## SnPb3Te2Se2, 2D sheet
DFT-PBE results
average nearest-neighbor distance: 2.900 angstrom
vertical height h between the lowest and highest atoms: 3.123 angstrom
cell length a: 4.546 angstrom
lattice constant b: 9.014 angstrom
average distance between Te and its 3 nearest neighbours: 3.121 angstrom